formula  space group  case  method  bulk modulus B_0 [GPa]  measured
tetragonal In2TlRb2  I4/mmm  -  r2SCAN+rVV10  21  -
hexagonal Ga3Hf5  P63/mcm  -  r2SCAN  128  -
triclinic TiPO3F3  P-1  spin-restricted  r2SCAN+rVV10  35  -
tetragonal ordered Hg0.75Cd0.25Se  I-42m  -  r2SCAN+rVV10  51  -
rhombohedral CmTiTa3C5  R3m  -  r2SCAN  261  -
orthorhombic Pt2LuSi2  Cmme  -  r2SCAN  172  -
tetragonal Os4BaB4  P42/n  -  PBE  228  -
cubic NiCdCs2F6  Fm-3m  -  r2SCAN+U  74  -
Cs2LiSbF6  P4/nmm  -  r2SCAN+rVV10  33  -
hexagonal PtGd2Sb2  P63mc  -  r2SCAN  81  -
cubic AlVMn2  Fm-3m  -  r2SCAN  107  -
trigonal V6Ta2Zr  P-3m1  -  PBE  171  -
monoclinic AlHF4  P21/c  -  r2SCAN  31  -
K2Te7  P-1  no spin  r2SCAN+rVV10  17  -
orthorhombic Pt2La  Cmmm  -  PBE  106  -
RbMnF3  P63/mmc  -  r2SCAN+U  54  RbMnF3 (Pm-3m): bulk modulus 67.5 GPa (adiabatic)
rhombohedral molybdenum(III) fluoride  R-3c  -  r2SCAN  21  -
tetragonal AgPt5P  P4/mmm  -  r2SCAN  222  -
NaNbN2  R-3m  -  r2SCAN+rVV10  147  -
cubic Be3Co  Pm-3m  -  r2SCAN  155  -
orthorhombic Zn2IrCa  Cmcm  -  r2SCAN  46  -
monoclinic Al2TlSbO6  C2/m  -  r2SCAN+rVV10  77  -
rhombohedral RhKTe2  R-3m  -  r2SCAN  45  -
C11b Pd2Hf  -  -  r2SCAN  171  -
rhombohedral AuCs5P2  R-3m  -  r2SCAN+rVV10  21  -
tetragonal BiY3O4Br4  P4mm  -  r2SCAN+rVV10  41  -
MgCu2-type Os2Ce  -  -  r2SCAN  220  -
tetragonal Ni6CrSi  P4/mmm  spin-restricted  r2SCAN  245  -
monoclinic Ag2Tl2TeS  P21/m  -  r2SCAN+rVV10  35  -
trigonal Ag7Rb2  P-3m1  -  r2SCAN  44  -
tetragonal BeCaGe  P4/nmm  -  PBE  57  -
rhombohedral HgTlF3  R3m  -  r2SCAN  39  -